First-principles data

With rev-vdW-DF2, we obtain for the band of the bend of NH bonded to two Si (the 3rd highest in wavenumber of 4 such; one mode per cell) at the reacting site after the step N-H* + SiCl4 → N-SiCl3* + HCl on β-Si3N4(0001) (NH2: 6.0 nm⁻², NH: 6.0 nm⁻²) (cell covering 1.5 square nanometres) (remark: not checked against measurements; the product may have lower forms) an infrared intensity (per cell, field normal to the surface) of 8.0 km/mol.
With GGA-PBEsol, we obtain for the band of the antisymmetric C-H stretch of CH3 bonded to In (4 modes per cell) at the reacting site after the step O-SiMe3* + InMe3 → O-InMe2* + SiMe4 (earlier: SiMe3(NMe2) binds at O-H and loses NMe2 as HNMe2) on Q³ α-cristobalite SiO2(101) surface (4.9 SiOH nm⁻²) (cell covering 1.6 square nanometres) (remark: not checked against measurements; another conformer than in r2SCAN+rVV10; the product may have lower forms; rough, from few k-points) an infrared intensity (per cell, summed over both in-plane directions) of 4.7 km/mol.
Calculations on the band of the O-H stretch of OH bonded to two Al (one mode per cell) at the reacting site after the step O-SiMe3* + TiCl4 → O-TiCl3* + SiMe3Cl (earlier: SiMe3(NMe2) binds at O-H and loses NMe2 as HNMe2) on (0001)-oriented α-Al2O3 with a hydroxylated surface (15.3 bridging OH sites/nm²) (cell covering 1.4 square nanometres) with GGA-PBEsol (remark: not checked against measurements; the product may have lower forms) yield an infrared intensity (per cell, field normal to the surface) of 14 km/mol.
Calculations on the band of the O-H stretch of OH bonded to Ga (one mode per cell) at the reacting site before the step O-H* + O-AlMe2* → (O)2AlMe* + CH4 (earlier: AlMe3 monomer binds at O-H and loses Me as CH4) on amorphous InGaZnO4 with 6.9 OH per nm² (1.2 nm² cell) with rev-vdW-DF2 (remark: not checked against measurements; one small patch, and a learned potential made the glass) yield an infrared intensity (per cell, field normal to the surface) of 6.1 km/mol.
Calculations on the band of the Si-H stretch of SiH3 bonded to Si (the lower in wavenumber of 2 such; 2 modes per cell) at the reacting site after the step SiH3CH3(g) → SiH3* + CH3* (at two bonded surface atoms (bare Si and bare Si)) on otherwise H-covered Si(110) (1.3 nm² cell) with rev-vdW-DF2 (remark: not checked against measurements; the product may have lower forms) yield an infrared intensity (per cell, field normal to the surface) of 27 km/mol.
With GGA-PBEsol, we obtain for the band of the Hf-Cl stretch of Cl bonded to Hf (2 modes per cell) at the reacting site after the step O-H* + HfCl4 → O-HfCl3* + HCl on hydroxylated m-ZrO2(001) with 7.5 bridging OH/nm² (cell covering 1.1 square nanometres) (remark: not checked against measurements; the product may have lower forms; less sure, as it couples to atoms that were held; rough, from few k-points) an infrared intensity (per cell, summed over both in-plane directions) of 310 km/mol.
Calculations on the band of the C-H stretch of CH3 bonded to N (the lower in wavenumber of 2 such; one mode per cell) at the reacting site after the step SiMe3(NMe2) → SiMe3* + NMe2* on clean p(2×2)-reconstructed Ge(100) surface with asymmetric dimers (cell covering 1.3 square nanometres) with r²SCAN+rVV10 (remark: not checked against measurements; the product may have lower forms) yield an infrared intensity (per cell, field normal to the surface) of 0.0 km/mol.
With GGA-PBEsol, we obtain for the band of the symmetric Ti-O stretch of O bonded to three Ti (the lower in wavenumber of 2 such; 11 modes per cell) on TiN(111), with a full layer of O in the places of the next N (cell covering 0.9 square nanometres) (remark: not checked against measurements; an idealized termination) an infrared intensity (per cell, field normal to the surface) of 0.0 km/mol.